transition-state theory on RPBE//r2SCAN+rVV10 predicts that the reaction O-AlEt2* + H2 → O-AlHEt* + C2H6 (co-reactant's ligand exchange; following O-H* + AlEt3 → O-AlEt2* + C2H6; the grafted Al is bonded to one O and one OH of the surface) on hydroxylated α-cristobalite SiO$_2$(101) (single silanols, 4.9 OH/nm²) (1.63 nm² cell) (remark: r2SCAN+rVV10 missed its lab check on barriers) has a log_10 r for barrier crossing from the gas phase (r in s⁻¹ per unoccupied site, p = 1 Torr, T = 100 °C) of -15.0, a log_10 r for barrier crossing from the gas phase (r in s⁻¹ per unoccupied site, p = 1 Torr, T = 200 °C) of -10.8, a log_10 r for barrier crossing from the gas phase (r in s⁻¹ per unoccupied site, p = 1 Torr, T = 300 °C) of -8.0 and a log_10 r for barrier crossing from the gas phase (r in s⁻¹ per unoccupied site, p = 1 Torr, T = 400 °C) of -6.0.
RPBE on rescaled r2SCAN geometries gives interstitial S in MoN (Pnma) (S takes a site of N and pushes that atom out, under 1 bar of S2, if no compound forms) (remark: not checked against measurements; the defect's cell may have distorted, which slightly raises its energy; the small cell strains the interstitial, raising its energy) a base-10 logarithm of the solid solubility of sulfur at 100 °C in atoms per matrix atom of -53.8, a base-10 logarithm of the solid solubility of sulfur at 400 °C in atoms per matrix atom of -32.2 and a base-10 logarithm of the solid solubility of sulfur at 800 °C in atoms per matrix atom of -22.1.
one-shot HSE06 on r2SCAN+rVV10 orbitals and geometries predicts that a vacuum-separated Hf$_{0.5}$Zr$_{0.5}$O$_2$ (101) slab containing 8 cation planes and constructed from the non-centrosymmetric orthorhombic structure (space group Pca2_1) (polar axis c, Hf and Zr in alternate planes, at -3% biaxial strain, with 1 × (OH⁻ added on the positive face and H⁺ added on the negative face) per 35 Å² cell) (remark: not checked against measurements; the bare film is only metastable) has an E$_{ads}$ per charge pair put on the faces of the bare film by taking up H$_2$O (negative if favourable) of -3.347 eV.
r2SCAN ΔSCF on r2SCAN+rVV10 geometries predicts that an F atom (in F6W; bonded to W, and to Zn of the surface; one of 3 alike) of reacted WF6 (split into F5W (on O and Zn) and F (on Zn)) on fluorinated wurtzite ZnO(10$\bar{1}$0) slab, 11.9 F per nm² (coverage 0.75 per nm²) (remark: its lab check passed, but had no case like this; the surface is metastable, as it has a lower form; other products may be lower) has a binding energy E$_b$ of the fluorine 1s level with respect to the vacuum level of the surface without adsorbates (calibrated to one measured line) of 692.08 eV.
PBEsol on r2SCAN geometries predicts that Ta on Nb's site in amorphous NbN (mean over sites) (remark: not checked against measurements; a learned potential made the glass; sites were chosen for an easy hop of the host's atom) has an E$_{bind}$ to an adjacent Nb vacancy (> 0 for attraction) of 0.04 eV, an E$_m$ into a neighbouring V_Nb of 1.60 eV and a ΔQ relative to Nb self-diffusion (ΔE$_m$ − E$_b$, vacancy mechanism, E$_b$ > 0 for attraction) of 0.02 eV.
r2SCAN-D4//ωB97X-D3(BJ) gives the gas-phase dissociation WOCl4(py) → WCl4(py) + O (py: pyridine) (remark: not checked against measurements) a BDE(0 K) of 6.09 eV.
hybrid DFT (HSE06) gives a Si vacancy near the interface of Si4O5N2 on Si(001) (7.7 Å into the Si from interface 1, at a site bonded to 4 Si) (remark: one site in one model) a net magnetic moment (spin only) in charge state -2 of 0.00 μB and a smallest Si-Si interatomic distance across the vacant site (charge state -2) of 2.61 Å.
DFT (r2SCAN) predicts that a Zn atom (bonded to 4 O; 3.44 Å from the defect) at an O vacancy with one H 2.1 Å away (charge -1; as H on metal; the missing O was bonded to 3 In; the metals nearest to the vacant site are In at 1.7 Å, In at 1.8 Å, In at 2.2 Å, In at 3.6 Å and In at 3.9 Å) in amorphous In-Zn-O with In:Zn = 5:1 (remark: such values missed their lab check; a learned potential made the glass; the structure isn't a minimum in HSE06; metals trap two of the electrons, and in HSE06 such forms are almost never as stable as charge +1; the sign means little, as η is near 1) has a zinc-67 quadrupolar coupling C_Q of 33.3 MHz and a η (EFG) of 0.98.
rev-vdW-DF2 predicts that an ordered monolayer of the amine C10H6F17N (R-NH2 → RNH2*, R = 1H,1H,2H,2H-perfluorodecyl) on bare tetragonal SrTiO3(001), TiO2-ended (1.65 molecules per nm², 1 per cell) (remark: not checked against measurements) has a grafting energy per molecule from the vapour onto the ungrafted surface (favourable when negative) of -2.04 eV and an area-normalized reaction energy with respect to the uncoated substrate and the vapor (negative values favorable) of -3.4 eV/nm².
r2SCAN with half a core hole predicts that an O atom (neighbours Zn at 1.97 Å (which has 4 O), Zn at 2.00 Å (4 O), In at 2.16 Å (6 O), In at 2.41 Å (5 O)) in amorphous In-Zn oxide (In:Zn = 2:1) (defect-free, quenched sample 5, 1 eV broadening, energy scale calibrated to ZnO's measured peak) (remark: such values missed their lab check; a learned potential made the glass) has a X-ray absorption onset E$_{onset}$ at the O K edge (0.25 Mb criterion) of 531.30 eV, an absorption-weighted mean photon energy ⟨E⟩ at the O K edge from 528 to 548 eV of 538.43 eV, a photon energy of the 1st of 3 absorption maxima at the oxygen K edge of 533.4 eV, a photon energy of O K-edge absorption peak 2 of 3 of 537.8 eV and an O K-edge absorption peak energy (3rd of 3 peaks) of 544.3 eV.
binary-encounter-Bethe (BEB) theory on G0W0 levels//ωB97X-D3(BJ) gives gaseous CH2FCHF2 (name: 1,1,2-trifluoroethane) (remark: not checked against measurements) a total ionization cross section at an incident electron energy of 200 eV of 7.06 Å², a total ionization cross section at an incident electron energy of 500 eV of 4.59 Å² and a total ionization cross section at an incident electron energy of 1000 eV of 2.90 Å².
PBEsol on rescaled r2SCAN geometries predicts that Cl in an interstitial position (Cl$_\text{i}$) in MoSi$_2$ (molybdenum disilicide) (I4/mmm, tetragonal) (under 1 bar each of HCl and H2, if no compound forms) (remark: not checked against measurements) has a base-10 logarithm of the solid solubility of chlorine at 100 °C in atoms per matrix atom of -120.1, a base-10 logarithm of the solid solubility of chlorine at 400 °C in atoms per matrix atom of -68.9 and a base-10 logarithm of the solid solubility of chlorine at 800 °C in atoms per matrix atom of -45.1.
PBEsol on HSE06 geometries gives Na on Mg's site next to a vacancy of Mg in MgO (Fm-3m) (charge -1, spin 1, about C2v symmetry, nucleus: Mg with 6 O at 2.02 to 2.16 Å, 2.02 Å from the atom with the most spin, mean of 2 alike) (remark: the isotropic part lacks core polarization) a ²⁵Mg Fermi contact term a$_{iso}$ of 1.27 MHz and a b(²⁵Mg) = (A∥ − a)/2 of -0.10 MHz.
DFT (r2SCAN) gives substitutional Sb on the Ta site (SbTa) in N6 Ta5 (P6$_3$/mcm, hexagonal) (the lowest of the inequivalent sites) (remark: not checked against measurements; the ideal crystal is unstable in this method) a solution energy of Sb relative to bulk Sb and bulk Ta of 6.02 eV.
PBE0-D3(BJ) on r2SCAN+rVV10 geometries predicts that the reaction Si-OH + CH3OH → Si-OCH3 + H2O of one molecule with one Si-OH bond in amorphous SiO$_2$ (OH/Si = 1/6, modeled as Si$_{36}$O$_{75}$H$_6$) (at one 1.61 Å bond picked as typical, with the attacked Si bonded to 4 O, and the leaving O to 1 H and 1 Si at an angle of 123° to the bond) (remark: barely checked against measurements; the glass is a bond-switching model; probably about 0.2 eV too low, to judge by coupled cluster on molecules) has a saddle-point energy (isolated molecule + pristine glass taken as zero) of 1.14 eV.
HSE06 on r2SCAN+rVV10 geometries gives wurtzite GaN with 8.33% Mg and 8.33% Si on the cation sublattice ((0001) film at 0% biaxial strain, one quasi-random Ga40Mg4Si4N48 cell) (remark: this method missed its lab check) a calculated VBM–CBM gap (counting any defect levels) of 3.15 eV.